| crystal | system | functional | remark | result |
|---|---|---|---|---|
| Ru(0001) (clean surface) | reaction [C3H8N]* + HfCp(NMe2)3 → NMe2* + [C3H8N]Hf(C5H5)(NMe2)2* (HfCp(NMe2)3 = (cyclopentadienyl)tris(dimethylamido)hafnium) at a full inhibitor layer of trimethylamine (bound by NMe3 → C3H8N* + ½ H2; 3.2 per nm²), less one molecule per cell,, 1.57 nm² supercell | rev-vdW-DF2//r²SCAN+rVV10 | not checked against measurements; an unconfirmed saddle | ETS relative to the separated reactants 1.11 eV; activation barrier relative to the adsorbed state 1.99 eV |
| Mo(110) (clean surface) | reaction MoO2(acac)2 → C10H13MoO6* + H* (by C-H scission; MoO2(acac)2 = bis(acetylacetonato)dioxomolybdenum) at a full inhibitor layer of acetic acid (bound by AcOH → C2H3O* + O* + ½ H2; 3.9 per nm²), 1.54 nm² supercell | r²SCAN+rVV10 | not checked against measurements | ETS relative to the separated reactants 0.38 eV; activation barrier relative to the adsorbed state 3.60 eV; inhibitor-induced shift in transition-state energy (inhibited minus uninhibited surface, each at its best site) 6.92 eV; energy of the adsorbed products relative to the separated reactants 0.06 eV |
| amorphous HfO2 with 6.7 OH/nm² | reaction O-H* + Hf(NMe2)4 → O-Hf(NMe2)3* + HNMe2 (Hf(NMe2)4 = tetrakis(dimethylamido)hafnium) at a full inhibitor layer of trimethoxy(phenyl)silane (bound by SiPh(OMe)3 + H* → SiC8H11O2* + CH4O; 2.5 per nm²), less one molecule per cell,, 1.19 nm² supercell | HSE06-D3(BJ)//r²SCAN+rVV10 | not checked against measurements; a higher saddle may lie on the way; a surface atom is drawn up, over an unknown barrier; an unconfirmed saddle; one patch of a glass that a learned potential made; the reference layer relaxed to a lower form | ETS relative to the separated reactants 0.06 eV; activation barrier relative to the adsorbed state 1.11 eV; inhibitor-induced shift in transition-state energy (inhibited minus uninhibited surface, each at its best site) 2.11 eV |
| amorphous SiC:H with a hydrogen content of 42 at.% (simulation cell Si40C44H60) | reaction Si-Si + H2 → Si-H + H-Si of one molecule with one Si-Si bond, lowest among the bonds of this kind examined | r²SCAN on r²SCAN+rVV10 geometries | barely checked against measurements; the glass is a bond-switching model; probably about 0.2 eV too low, to judge by coupled cluster on molecules | saddle-point energy (isolated molecule + pristine glass taken as zero) 1.65 eV |
| amorphous SiO2 with 4.1 OH/nm² | reaction O-H* + HfCp2Cl2 → O-Hf(C5H5)2Cl* + HCl (HfCp2Cl2 = dichlorobis(cyclopentadienyl)hafnium) at a full inhibitor layer of bis(dimethylamino)dimethylsilane (bound by SiMe2(NMe2)2 + H* → SiC4H12N* + C2H7N; 2.1 per nm²), less one molecule per cell,, 1.45 nm² supercell | rev-vdW-DF2//r²SCAN+rVV10 | not checked against measurements; one patch of a glass that a learned potential made; the reference layer relaxed to a lower form; the slab has a lower form | ETS relative to the separated reactants 0.46 eV; activation barrier relative to the adsorbed state 1.26 eV; inhibitor-induced shift in transition-state energy (inhibited minus uninhibited surface, each at its best site) 0.75 eV; energy of the adsorbed products relative to the separated reactants 0.01 eV; reaction energy between isolated reactants and isolated products 0.15 eV |
| a-Si3N4 with 4.3 NH2/nm² and 4.3 NH/nm² | reaction N-H* + Ru(PhEt)(Et-chd) → N-Ru(Et-chd)(PhEt·H)* (Ru(PhEt)(Et-chd) = (1-ethyl-1,4-cyclohexadiene)(ethylbenzene)ruthenium) at a full inhibitor layer of acetic acid (bound by AcOH + NH2* → C2H3O2* + NH3; 4.3 per nm²), 1.16 nm² supercell | optB88-vdW//r²SCAN+rVV10 | not checked against measurements; its edge-sharing tetrahedra may be unusually reactive; one patch of a glass that a learned potential made; the slab has a lower form | ETS relative to the separated reactants 2.06 eV; inhibitor-induced shift in transition-state energy (inhibited minus uninhibited surface, each at its best site) 1.34 eV; energy of the adsorbed products relative to the separated reactants 1.57 eV |
| pristine (100) surface of TiN | reaction RuCp2 → C10H9Ru* + H* (by C-H scission, with the H going to the surface's N; RuCp2 = bis(cyclopentadienyl)ruthenium) at a full inhibitor layer of ethanol (bound by EtOH → C2H5O* + ½ H2; 6.7 per nm²), less one molecule per cell,, 1.78 nm² supercell | rev-vdW-DF2//r²SCAN+rVV10 | not checked against measurements; a lower path may exist | ETS relative to the separated reactants 1.94 eV; inhibitor-induced shift in transition-state energy (inhibited minus uninhibited surface, each at its best site) 1.52 eV |
| (0001) surface of wurtzite CoO bearing 5.7 bridging OH groups per square nanometre, representing cobalt native oxide | reaction Ru(tmm)(CO)3 → Ru(tmm)(CO)2* + CO (Ru(tmm)(CO)3 = tricarbonyl(trimethylenemethane)ruthenium) at a full inhibitor layer of acetylacetone (enol) (bound by Hacac + OH* → C5H7O2* + H2O; 2.8 per nm²), less one molecule per cell,, 1.40 nm² supercell | HSE06-D3(BJ)//r²SCAN+rVV10 | not checked against measurements; from a constrained structure, not a true saddle | ETS relative to the separated reactants 1.36 eV; activation barrier relative to the adsorbed state 2.02 eV; inhibitor-induced shift in transition-state energy (inhibited minus uninhibited surface, each at its best site) 0.18 eV |
| native oxide of molybdenum, modeled as amorphous MoO3 with 4.1 OH per nm² | reaction O-H* + MoCl5 → O-MoCl4* + HCl at a full inhibitor layer of ethanol (bound by EtOH + OH* → C2H5O* + H2O; 3.4 per nm²), 1.46 nm² supercell | optB88-vdW//r²SCAN+rVV10 | not checked against measurements; from a constrained structure, not a true saddle; one patch of a glass that a learned potential made; the products lie above the transition state | ETS relative to the separated reactants -0.66 eV; inhibitor-induced shift in transition-state energy (inhibited minus uninhibited surface, each at its best site) -0.22 eV |
| amorphous WO3 with 4.1 OH per nm² (a model of tungsten's native oxide) | reaction Mo(C6H6)2 → C12H11Mo* + H* (by C-H scission), 1.46 nm² cell | optB88-vdW//r²SCAN+rVV10 | r2SCAN+rVV10 missed its lab check on barriers; a higher saddle may lie on the way; a lower path may exist; a structure isn't fully relaxed; one patch of a glass that a learned potential made; the path was followed in a higher electronic state | ETS relative to the separated reactants 0.10 eV |
| W(110) (clean surface) | reaction MoOF4 → MoOF3* + F* at a full inhibitor layer of acetylacetone (enol) (bound by Hacac → C5H7O2* + ½ H2; 2.7 per nm²), 1.48 nm² supercell | optB88-vdW//r²SCAN+rVV10 | not checked against measurements; other bonds change too | ETS relative to the separated reactants -0.78 eV; inhibitor-induced shift in transition-state energy (inhibited minus uninhibited surface, each at its best site) 2.77 eV; energy of the adsorbed products relative to the separated reactants -1.80 eV |
| a-SiO2 (1 OH per 6 Si, Si36O75H6 supercell) | reaction Si-OH + HF → Si-F + H2O of one molecule with one Si-OH bond, single site chosen for a low-energy product: bond length 1.6 Å, Si under attack bound to 4 O, departing O bound to 1 H and 1 Si with a bond angle of 118° | r²SCAN on r²SCAN+rVV10 geometries | barely checked against measurements; the glass is a bond-switching model; probably about 0.2 eV too low, to judge by coupled cluster on molecules; the highest of 2 saddles | saddle-point energy (isolated molecule + pristine glass taken as zero) 0.87 eV; barrier height from the molecule's lowest-energy configuration adjacent to the bond 1.07 eV |
| a-SiBCN containing 8 at.% H (Si28B24N54C8H10 cell) | reaction B-N + H2O → B-OH + H-N of one molecule with one B-N bond, one typical site, d(B–N) = 1.49 Å, attacked B bound to 2 N + 1 C, leaving N to 1 B + 2 Si, ∠(attacked–leaving–neighbor) = 104°, 129° | PBE0-D3(BJ) on r²SCAN+rVV10 geometries | barely checked against measurements; the glass is a bond-switching model; this glass's gap and easiest reactions may be those of defects; probably about 0.2 eV too low, to judge by coupled cluster on molecules | saddle-point energy (isolated molecule + pristine glass taken as zero) 1.00 eV; barrier height from the molecule's lowest-energy configuration adjacent to the bond 1.69 eV |
| amorphous Al2O3 with 7.2 OH/nm² | reaction [C5H7O2]* + Ru(tmm)(CO)3 → [C5H7O2]Ru(tmm)(CO)2* + CO (Ru(tmm)(CO)3 = tricarbonyl(trimethylenemethane)ruthenium) at a full inhibitor layer of acetylacetone (enol) (bound by Hacac + OH* → C5H7O2* + H2O; 3.6 per nm²), less one molecule per cell,, 1.11 nm² supercell | r²SCAN+rVV10 | not checked against measurements; an unconfirmed saddle; one patch of a glass that a learned potential made; the slab has a lower form | ETS relative to the separated reactants 1.49 eV; activation barrier relative to the adsorbed state 1.94 eV |
| 2×1-reconstructed Si(100) with both atoms of each dimer terminated by one H apiece | reaction [C4H9O3P]H* + Ru(EtCp)2 → [C4H9O3P]Ru(EtCp)* + EtCpH (Ru(EtCp)2 = bis(ethylcyclopentadienyl)ruthenium) at a full inhibitor layer of butylphosphonic acid (bound by BuPO3H2 + H* → PC4H10O3* + H2; 5.1 per nm²), less one molecule per cell,, 1.18 nm² supercell | optB88-vdW//r²SCAN+rVV10 | not checked against measurements; a higher saddle may lie on the way | ETS relative to the separated reactants 2.92 eV; activation barrier relative to the adsorbed state 3.94 eV |
| Cu(111) (clean surface) | reaction Hf(NMe2)4 → C8H23HfN4* + H* (by C-H scission; Hf(NMe2)4 = tetrakis(dimethylamido)hafnium) at a full inhibitor layer of 3-hexyne (bound by hexyne → C6H9* + ½ H2; 2.7 per nm²), 1.48 nm² supercell | rev-vdW-DF2//r²SCAN+rVV10 | not checked against measurements; an unconfirmed saddle; the inhibitors move aside, over an unknown barrier | ETS relative to the separated reactants 0.96 eV; activation barrier relative to the adsorbed state 1.51 eV |
| P2O5-SiO2 glass with an atomic ratio Si:P of 8:1 (model composition Si32P4O74) | reaction P=O + HF → P(F)-OH of one molecule with one P=O bond, at one typical double bond, 1.45 Å long, between O bonded to 1 P in all and the attacked P, whose O ligands lie at 1.45, 1.57, 1.57 and 1.58 Å | r²SCAN on r²SCAN+rVV10 geometries | barely checked against measurements; the glass is a bond-switching model; probably about 0.2 eV too low, to judge by coupled cluster on molecules | saddle-point energy (isolated molecule + pristine glass taken as zero) 0.62 eV; barrier height from the molecule's lowest-energy configuration adjacent to the bond 1.28 eV |
| amorphous TiO2 with 4.1 OH/nm² | reaction [C5H5N]H* + HfCl4 → [C5H5N]HfCl3* + HCl at a full inhibitor layer of pyridine (bound by pyridine + H* → C5H6N*; 1.4 per nm²), 1.46 nm² supercell | r²SCAN+rVV10 | not checked against measurements; a lower path may exist; an unconfirmed saddle; one patch of a glass that a learned potential made; the reference layer relaxed to a lower form | ETS relative to the separated reactants -0.06 eV; activation barrier relative to the adsorbed state 1.58 eV |
| OH-covered Cu2O(100) (5.6 bridging OH per nm²), a model for native Cu oxide | reaction Mo(C6H6)2 → Mo(C6H6)* + C6H6, 1.43 nm² supercell | HSE06-D3(BJ)//r²SCAN+rVV10 | r2SCAN+rVV10 missed its lab check on barriers; a higher saddle may lie on the way; a lower path may exist; a structure isn't fully relaxed; an unconfirmed saddle; its electronic state is in doubt | ETS relative to the separated reactants 0.76 eV |
| amorphous hydrogenated silicon carbonitride (a-SiCN:H) containing 39 at.% hydrogen (Si36N22C28H54 model) | reaction Si-C + CH3OH → Si-OCH3 + H-C of one molecule with one Si-C bond, averaged over 3 representative bonds | rev-vdW-DF2 on r²SCAN+rVV10 geometries | barely checked against measurements; the glass is a bond-switching model; probably about 0.2 eV too low, to judge by coupled cluster on molecules; many such bonds gave no path | saddle-point energy (isolated molecule + pristine glass taken as zero) 2.50 eV; barrier height from the molecule's lowest-energy configuration adjacent to the bond 3.03 eV |
| amorphous HfSiO4 | reaction Hf-O + H2O → Hf-OH + H-O of one molecule with one Hf-O bond, at one 2.24 Å bond picked as typical, with the attacked Hf bonded to 6 O, and the leaving O to 1 Si and 2 Hf at angles of 104° and 127° to the bond | rev-vdW-DF2 on r²SCAN+rVV10 geometries | barely checked against measurements; a learned potential made the glass; other bonds change too; probably about 0.2 eV too low, to judge by coupled cluster on molecules; the search is unsure in glasses with a metal; the attacked bond doesn't fully break | saddle-point energy (isolated molecule + pristine glass taken as zero) 0.45 eV |
| bare Co(0001) | reaction Hf(NO3)4 → HfN4O12* (with its ring open), 0.84 nm² cell | optB88-vdW//r²SCAN+rVV10 | r2SCAN+rVV10 missed its lab check on barriers; a lower path may exist | ETS relative to the separated reactants -2.34 eV |
| disordered RuO2 layer on Ru(0001), with 3.8 OH per nm² (a model of ruthenium's native oxide) | reaction O-[C3H9Si]* + MoCl5 → O-MoCl4* + [C3H9Si]Cl at a full inhibitor layer of (dimethylamino)trimethylsilane (bound by SiMe3(NMe2) + H* → SiC3H9* + C2H7N; 2.5 per nm²), less one molecule per cell,, 1.57 nm² cell | optB88-vdW//r²SCAN+rVV10 | not checked against measurements; a surface atom is drawn up, over an unknown barrier; an unconfirmed saddle; its electronic state is in doubt; one patch of a glass that a learned potential made; other bonds change too | ETS relative to the separated reactants 0.61 eV; activation barrier relative to the adsorbed state 2.37 eV |
| amorphous Ta2O5 with 4.7 OH/nm² | reaction O-H* + MoCl5 → O-MoCl4* + HCl at a full inhibitor layer of aniline (bound by aniline + OH* → C6H6N* + H2O; 3.9 per nm²), less one molecule per cell,, 1.27 nm² supercell | HSE06-D3(BJ)//r²SCAN+rVV10 | not checked against measurements; one patch of a glass that a learned potential made; the slab has a lower form | ETS relative to the separated reactants -0.59 eV; inhibitor-induced shift in transition-state energy (inhibited minus uninhibited surface, each at its best site) 1.86 eV; energy of the adsorbed products relative to the separated reactants -1.16 eV; reaction energy between isolated reactants and isolated products -0.85 eV |